crystal; symmetry; functional; volume [Å³/atom]
Na3VSeS3; #9; r²SCAN; 22.7